- Zr_Al substitutional defect at the Σ9 (221)[1-10] symmetric tilt GB in NiAl (CsCl type), Γ = 1/0.74 atoms/nm²: DFT (PBEsol) (remark: not checked against measurements) E_seg,min (from a substitutional site in bulk NiAl, negative if bound) -1.03 eV